Calculated properties

1. CdSnAs2 [R-3m], neutral Cd interstitial, 28-atom cell: TPSS average DOS within approximately ±0.4 eV of the Fermi level 0.436 states/eV per atom
2. zincblende GaP [F-43m, cubic]: PW91 calculated energy band gap 1.58 eV; vs expt.: band gap = 2.24 eV (sphalerite, 298 K)
3. NbWSe4 (niobium tungsten selenide) [P-3m1, trigonal], phosphorus-on-selenium substitution (site 4 of 4), substituted fraction x = 1/24: GFN1-xTB (tight binding) average DOS within approximately ±0.4 eV of the Fermi level 0.609 states/eV per atom
4. SnPbSi2Ge4 [I-4]: optB88-vdW (remark: doubtful: it includes the strain energy of another functional's geometry) mixing energy relative to SnSi3Ge4 and SnPb3Ge4 in the I-42m structure 12.52 meV/atom
5. HfWN2 (hafnium tungsten nitride) [P-6m2, hexagonal], (11-20)-oriented surface, 5.9 Å thick: SevenNet-l3i5 (machine-learned potential) surface formation energy 1.45 J/m²
6. K4Na2MnCl8 (potassium sodium manganese chloride) [I4/mmm, tetragonal]: hybrid DFT (HSE06) calculated energy band gap 4.83 eV
7. Ga3As2P [I-4m2], (100) surface, 6.0 Å film: DFT (PBEsol) CBM depth below vacuum 4.96 eV
8. PtAgCu2 [Pmm2], (110) surface, 6.6 Å film: DFT (r2SCAN) (remark: doubtful) average DOS within approximately ±0.2 eV of the Fermi level 0.359 states/eV per atom
9. Mg2PtAg [P4/mmm], (110) surface, 8.8 Å film: PW91 (remark: doubtful: it includes the strain energy of another functional's geometry) surface formation energy 0.94 J/m²
10. Al5PAs3Sb [R3m]: LAK calculated direct gap E_g,dir 1.301 eV
11. PtTe (platinum telluride) [R-3m, rhombohedral], neutral tellurium-on-platinum antisite defect, simulation box of 28 atoms: DFT (PBEsol) average outward breathing displacement of the defect's nearest neighbours 0.211 Å, largest host-atom relaxation distance 0.365 Å
12. InGaAl2N4 (indium gallium aluminum nitride) [P3m1, trigonal], (11-20)-oriented surface, 8.1 Å thick: HSE06@PBE ionization energy 6.20 eV
13. In5GaP6 (indium gallium phosphide) [P31m, trigonal]: PBE+D3 (remark: doubtful: it includes the strain energy of another functional's geometry) mixing energy relative to GaP and InP in the P63mc structure 6.500 meV/atom
14. CdHgZn2S4 (cadmium mercury zinc sulfide) [Cm, monoclinic], (010)-oriented surface, 7.9 Å thick: PBE+D3 calculated energy band gap 1.85 eV
15. S-phase MgCuAl2, (001)-oriented surface, 3.5 Å thick: DFT (PBEsol) surface formation energy 1.61 J/m²
16. GeSi2N4 [I-42d], V substituting for Ge, 1 in 4: MACE-MPA-0 (machine-learned potential) substitution energy E_sub -0.65 eV
17. BN [Fmm2, orthorhombic], two-dimensional crystal, 3 monolayers: DFT (LDA) (remark: doubtful: this method may have relaxed the cell to another structure than the given one) cleaving energy 0.15 J/m²
18. SnGeSSe [R3m, rhombohedral], (11-20)-oriented surface, 4.0 Å thick: r2SCAN+rVV10 (remark: doubtful: it includes the strain energy of another functional's geometry) surface formation energy 0.29 J/m²
19. BaCuSbF [P4/nmm, tetragonal]: DFT (PBE) calculated energy band gap 0.00 eV
20. Cd2HgS2Te [P3m1, trigonal]: SCAN (remark: doubtful: it includes the strain energy of another functional's geometry) formation enthalpy -0.43 eV per atom
21. MgAg2 [Cmcm]: EAM (force field) cell volume per atom 18.7 Å3/atom
22. SnSi5 (tin silicide) [Imm2, orthorhombic], (010)-oriented surface, H-terminated 17.8 Å slab: DFT (PBE) (remark: doubtful: it includes the strain energy of another functional's geometry) surface energy referenced to the bulk and molecular H2 0.143 J/m²
23. CdGeN2 [P3m1, trigonal]: PET-OMAD-S (machine-learned potential) elastic tensor component C44 41.79 GPa
24. CsKSe (cesium potassium selenide) [F-43m, cubic], (110)-oriented surface, 8.5 Å thick: revTPSS CBM depth below vacuum 1.46 eV
25. Cd2HgSTe2 [P3m1, trigonal], bismuth-on-tellurium substitution (next to 1 Cd and 3 Hg), substituted fraction x = 1/8: DFT (r2SCAN) a 4.458 Å, length of lattice vector c 11.12 Å, avg. dopant–NN distance (4 neighbors) 2.826 Å, relative change in mean atomic volume -0.137 %
26. B3N2P [Cm], neutral B-on-P antisite (site 2 of 2), 36-atom cell, from the pure elements: PBE+D3(BJ) (remark: doubtful: it includes the strain energy of another functional's geometry) formation enthalpy 0.20 eV
27. PdSn4, (110) film, about 8 Å thick, with Pb for the outermost Sn: DFT (PBEsol) average DOS within approximately ±0.2 eV of the Fermi level 0.449 states/eV per atom
28. Ca2AgSi (calcium silver silicide) [Amm2, orthorhombic], (010)-oriented surface, 5.9 Å thick: DFT (PBE) surface formation energy 0.68 J/m²
29. SiC [P3m1, trigonal], boron-on-carbon substitution (site 5 of 5), substituted fraction x = 1/20: DFT (PBEsol) a 3.086 Å, length of lattice vector c 12.69 Å, avg. dopant–NN distance (4 neighbors) 1.949 Å, relative change in mean atomic volume 1.084 %
30. WMoSe3Te [C2/m, monoclinic], two-dimensional crystal, layer count 1: HSE06@PBE (remark: doubtful) ionization energy 5.38 eV
31. Ga4Se3S [P3m1], neutral Se vacancy (site 3 of 3), under -2.4% of biaxial strain in the (0001) plane, 32-atom cell: PBE+D3(BJ) average outward breathing displacement of the defect's nearest neighbours -0.236 Å, largest host-atom relaxation distance 0.246 Å
32. SrPbS2O6 [Pm, monoclinic]: HSEsol calculated energy band gap 4.77 eV